Calculated properties

1. Ruddlesden-Popper Sr4Ti3O10, (001) film clamped to the lattice of LaNiO3, space group Cmce: r2SCAN+rVV10 (remark: not checked against measurements; the Ruddlesden-Popper cell can't hold tilts that may lower it) effective CN of Ti atoms 5.9, largest titanium shift from the ideal position 0.04 Å, largest oxygen shift from the ideal position 0.26 Å